First-principles data

Formula, Space group, System, Functional, Remark, Result
orthorhombic CaO3V, -, "(100) face, slab thickness = 10.6 Å", DFT (r2SCAN), -, mean distance to the nearest neighbour 1.928 Å; distance between the film's outermost nuclei 10.20 Å; shortest distance between two atoms 1.695 Å
Ag3In, "P6_3/mmc, no. 194", -, hybrid DFT (HSE06), -, density of states within about 0.2 eV of the Fermi level 0.263 states/eV per atom
ZrV2Ru3, P4/mmm, "(110) surface, 6.3 Å film", DFT (r2SCAN), -, work function 4.45 eV
MgNiO3, "Pnma, no. 62", "(001) face, slab thickness = 7.3 Å", DFT (r2SCAN), -, surface energy 1.69 J/m²
F2MnS2Sr2, "P-4m2, no. 115", "In_Mn, site fraction 1/4", PBEsol+DMFT, -, largest lasting moment of a d shell in the paramagnet 4.781 μB; largest instantaneous moment of a d shell 4.804 μB
AlNiO4Sc, "Imma, no. 74", "neutral Va_Sc, supercell of 28 atoms", DD-PBE0, not the ground state, computed widest gap near the Fermi level 1.164 eV; computed gap between filled and empty levels 0.000 eV; net spin moment of the cell 5 μB; largest spin moment on one atom 1.266 μB
AgHfInPd, "F-43m, no. 216", -, DFT (PBEsol), -, formation energy -0.42 eV per atom
Cr2TaNbC4, R-3m, -, DFT (r2SCAN), -, density of states within about 0.2 eV of the Fermi level 0.367 states/eV per atom; spin polarisation near the Fermi level 32.82 %; largest spin moment on one atom 2.257 μB